Simulation summary

rev-vdW-DF2 run on bilayer of α-In2Se3-type Ga2S3 (fourfold side up) on α-In2Se3-type Ga2S3 (fourfold side down) sliding from AbBcA BaCcB to AbBcA CbAaC stacking, sites lettered from the bottom, anions in capitals (remark: the same calculation in r2SCAN+rVV10 missed its lab check; sensitive to the choice of valence shells) finished: shear domain wall width (Frenkel-Kontorova model) = 3.85 nm
HSE06 (partly with r2SCAN force constants) + T-matrix and Boltzmann transport run on wurtzite aluminum nitride, C-on-N substitution (CN), neutral, 1 unpaired electron, 1e20 defects/cm³, 300 K, relaxation-time approximation (remark: the same calculation in r2SCAN missed its lab check; leaves out scattering by the defect's spin or reorientation; from a small supercell, whose images affect the defect strongly) finished: frequency at which the cumulative κL reaches 50% of its total = 5.4 THz, MFP below which phonons contribute 50% of the lattice thermal conductivity = 100 nm
ωB97M-V//ωB97X-D3(BJ) run on gas-phase negative ion formation via e⁻ + RhBr4 → RhBr3 + Br⁻ (remark: not checked against measurements; a ground state's spin is unsure) finished: thermodynamic energy threshold E_thr at 0 K = -1.85 eV
B2GP-PLYP-D3(BJ)//ωB97X-D3(BJ) run on gas-phase dissociative ionization e⁻ + BBr3(SMe2) → BBr3⁺ + Me2S + 2 e⁻ (remark: not checked against measurements) finished: thermodynamic energy threshold E_thr at 0 K = 11.19 eV
HSE06 on r2SCAN geometries run on amorphous In-Ga-Zn oxide (In:Ga:Zn = 1:3:2), O atom (bonded to 2 In and 2 Zn; 3.11 Å from the defect) at interstitial H (charge +1; as a hydroxyl; nearest metals Zn at 2.4 Å, Zn at 2.5 Å, In at 2.6 Å, Ga at 2.6 Å and In at 2.7 Å) (remark: such values missed their lab check; a learned potential made the glass) finished: ¹⁷O quadrupolar coupling constant C_Q = 1.92 MHz
r2SCAN with HSE06 band edges run on ordered In0.125Al0.875N (space group No. 8), W-on-In substitution (WIn), an ordered alloy (remark: such peaks were too low in GaN) finished: emission maximum assuming radiative hole capture by a center of charge +1 = 1.61 eV
transition-state theory on r2SCAN+rVV10 run on a-Si3N4 with 4.3 NH2/nm² and 4.3 NH/nm², H2O adsorbed on a full inhibitor layer of CF3COOH (bound by CF3COOH + NH2* → C2O2F3* + NH3; 3.4 per nm²), 1.16 nm² cell (remark: this method missed its lab check on layers' densities and losses; one patch of a glass that a learned potential made; the slab has a lower form) finished: Arrhenius parameter Ea of molecular desorption at 250 °C = 0.50 eV, lg(A/s⁻¹) for desorption of the undissociated molecule, T = 250 °C = 15.2, log10[k_des,mol (s⁻¹)] at 150 °C = 9.2, log10[k_des,mol (s⁻¹)] at 250 °C = 10.4, log10[k_des,mol (s⁻¹)] at 350 °C = 11.1, log10[k_des,mol (s⁻¹)] at 450 °C = 11.7
GGA-PBEsol run on silicon (space group No. 227), ordered alloy with Pb substituting for 1 of 16 Si atoms, neutral Si15Pb cell of symmetry F-43m, in shear on (111) along [11-2], other stresses relaxed finished: τ_true(γ = 21%) = 5.09 GPa, τ_true(γ = 24.5%) = 5.32 GPa, τ_true(γ = 26.9%) = 5.42 GPa, τ_true(γ = 28%) = 5.40 GPa, τ_true(γ = 29.8%) = 5.26 GPa, τ_true(γ = 31.5%) = 5.05 GPa
r2SCAN-D4/SMD//B3LYP-D4 run on Si–Si bond cleavage in the SiGe cluster model SiH(GeH3)2-SiH3 by OH⁻ in aqueous solution, 3 further explicit waters, etchant at 1 mol/L, associative path (remark: this method missed its lab check; the change with temperature is unreliable) finished: log10 of the per-bond transition state theory rate in s⁻¹ at 80 °C in 1 M etchant = 1.5
ωB97M-V without VV10//ωB97X-D3(BJ) run on gaseous BCl2(StBu), name: (tert-butanethiolato)dichloroborane (remark: not checked against measurements) finished: electronic contribution to the mean static polarizability = 17.0 Å3
r2SCAN+rVV10 run on rutile TiO2 with 2 Sc for Ti and 1 O vacancy in 8 formula units, lowest arrangement found, (110) film at -2% biaxial strain, space group Imm2, the ideal rutile cell's axes a ≤ b (remark: not checked against measurements; for one orientation of the dopants; undoped rutile TiO2 comes out much too soft; includes local shifts around the defects) finished: mean Ti polar displacement along the a axis = 0.072 angstrom, polar displacement parallel to b averaged over titanium sites = 0.072 angstrom, average polar displacement of Ti along c = 0.000 angstrom, polarization P from ionic displacements and formal charges = 10.1 μC/cm²
ωB97X-D3(BJ) run on gaseous Sb(OH)⁺, doublet, cation of: hydroxoantimony finished: Sb–O distance = 1.872 angstrom
LC-ωPBE run on threefold-coordinated N with a dangling bond (bonded to three Ga) near SiO2/GaN interfaces on polar GaN faces, 0.8 Å into the GaN from interface 2, the N face, (000-1), of GaN against SiO2, total charge 0, reaction: N• + H2 → N-H + H (remark: one path at one site in one model; the reactants have a lower arrangement; not checked against measurements) finished: Ea,fwd = 0.12 eV, reaction energy = -0.83 eV
rev-vdW-DF2 run on SiI2OCH(CH2N(CH3)2)(CH3)* on Ni-terminated δ-Ni2Si(100) (b < a < c setting) finished: sum of net atomic Bader charges over the adsorbate = 0.12 e, ΔWF on adsorption, 1.57 nm² per adsorbate = -0.74 eV, upper end of the adsorbate's harmonic vibrational spectrum = 3071 cm-1
r2SCAN+rVV10 run on hydroxylated monoclinic HfO2(-111), with 2.3 terminal OH and 2.3 bridging OH per nm², band of the O-H stretch of OH bonded to Hf (one mode per cell) at the reacting site before the step O-H* + ZnEt2 → O-ZnEt* + C2H6, 1.3 nm² cell (remark: such values missed their lab check in r2SCAN+rVV10) finished: harmonic vibrational frequency = 3809 cm-1, ν_anh (Morse estimate) = 3623 cm-1, ω_harm (D in place of H) = 2772 cm-1
scalar-relativistic PBE0 run on isolated Cr⁰–Nb⁰ atom pair, lowest electronic state found, head-on collision, by centre-of-mass energy (remark: not checked against measurements) finished: r_min at 1 eV = 1.617 angstrom, r_min at 3 eV = 1.512 angstrom, r_min at 10 eV = 1.368 angstrom, r_min at 30 eV = 1.204 angstrom, r_min at 100 eV = 0.992 angstrom, r_min at 300 eV = 0.796 angstrom